DFT (PBEsol) gives TaNbP$_{2}$ (space group P3m1) a formation energy of -0.14 eV per atom. DFT (PBE) gives Ba$_{2}$BiSbO$_{6}$ (space group P4/mmm) (remark: doubtful: it includes the strain energy of another functional's geometry) a formation energy of -1.89 eV per atom.